Simulation summary

dipalladium silicide [P-62m] was studied in DFT (r2SCAN), where its shear elastic modulus equals 54 GPa and its Young modulus equals 147 GPa.
Mg3V2O8 [Cmce] was studied in Boltzmann equation in r2SCAN, where its off-diagonal fraction κ_OD/κ_L at 600 K (BTE, r2SCAN) equals 17.97 %, its lattice thermal conductivity anisotropy ratio κ_max/κ_min at 600 K (BTE, r2SCAN) equals 1.21, its lattice contribution to the thermal conductivity along the least conducting axis at 600 K, calculated by solving the BTE with the r²SCAN functional equals 4.33 W/(m K), its r2SCAN BTE mode-averaged phonon linewidth normalized by frequency at 600 K equals 3.32 % and its Tr(κ_L)/3 (r2SCAN, T = 600 K) equals 4.76 W/(m K).
Within Meep, on r2SCAN, 3R-calcium disilicide [R-3m] (gap: HSE06) is found to have a reticle-induced offset in best focus between two pitches of 13.5 nm and a contrast for dense lines and spaces on the mask of 92.2 %.
Within an optimally tuned hybrid (PBE-based, with a spin-orbit correction), Ca2Hf7O16 [R-3] is found to have a calculated E_g^dir − E_g (optimally tuned hybrid) of 0.03 eV.
Within r2SCAN+rVV10, AuGeTe [P3m1] is found to have a formation energy per atom of 0.03 eV per atom.
Within Boltzmann equation in r2SCAN+rVV10, ordered SnSe0.5S0.5 [P2_1/c] (temperature: 300) is found to have a κ_l,avg (300 K, phonon BTE, r2SCAN) of 1.60 W/(m K), a lattice contribution to the thermal conductivity along the least conducting axis at 300 K, calculated by solving the BTE with the r²SCAN functional of 1.09 W/(m K), a lattice thermal conductivity anisotropy ratio κ_max/κ_min at 300 K (BTE, r2SCAN) of 2.18, a r2SCAN BTE mode-averaged phonon linewidth normalized by frequency at 300 K of 2.00 % and an off-diagonal fraction κ_OD/κ_L at 300 K (BTE, r2SCAN) of 8.00 %.
Within Boltzmann equation in r2SCAN+rVV10, CuCd2GaTe4 [I-42m] is found to have an off-diagonal fraction κ_OD/κ_L at 300 K (BTE, r2SCAN) of 2.36 %, a lattice thermal conductivity anisotropy ratio κ_max/κ_min at 300 K (BTE, r2SCAN) of 1.19, a lattice contribution to the thermal conductivity along the least conducting axis at 300 K, calculated by solving the BTE with the r²SCAN functional of 3.80 W/(m K), a r2SCAN BTE mode-averaged phonon linewidth normalized by frequency at 300 K of 1.83 % and a κ_l,avg (300 K, phonon BTE, r2SCAN) of 4.29 W/(m K).
Within DFT (r2SCAN), CaAg2Ga [Pnma] is found to have a magnetization M of 0.00 μB/atom.
Na2O2Pd [Immm] was studied in Boltzmann equation in r2SCAN, where its off-diagonal fraction κ_OD/κ_L at 300 K (BTE, r2SCAN) equals 0.72 %, its lattice thermal conductivity anisotropy ratio κ_max/κ_min at 300 K (BTE, r2SCAN) equals 5.20, its lattice contribution to the thermal conductivity along the least conducting axis at 300 K, calculated by solving the BTE with the r²SCAN functional equals 8.65 W/(m K), its r2SCAN BTE mode-averaged phonon linewidth normalized by frequency at 300 K equals 1.36 % and its κ_l,avg (300 K, phonon BTE, r2SCAN) equals 21.60 W/(m K).
the (120) O23Rb6Si10 surface [Amm2] was studied in DFT (r2SCAN), where its surface energy σ equals 1.14 J/m2.
B6Fe21W2 [Fm-3m] was studied in DFT (r2SCAN), where its magnetization M equals 1.60 μB/atom.
B11 AgZr [P4/nmm] was studied in DFT (r2SCAN), where its formation energy per atom equals -0.12 eV per atom.
Within DFT (r2SCAN), C4O3Zr8 [C2/m] is found to have a ρ_ph(300 K) along the most conductive axis of 39.29 μΩ-cm.
ordered Sc2Mg0.5Zn2.5 [P4/mmm] was studied in DFT (r2SCAN), where its shear elastic modulus equals 46 GPa and its Young modulus equals 115 GPa.
Li2SnSe3 [Cc] was studied in DFT (r2SCAN), where its density equals 3.97 g/cc, its E_hull (compound itself excluded from the hull) equals -17 meV per atom and its energy of cohesion equals 3.30 eV per atom. As measured, Li2SnSe3 (monoclinic) has a density of 4.078 g/cm³ (single crystal, calculated from X-ray cell).
SbScTe3 [R3m] was studied in HSE06, on the structure from r2SCAN+rVV10, of the electrons alone, at long wavelengths, where its HSE06 birefringence equals 0.706 and its HSE06 refractive index equals 4.044.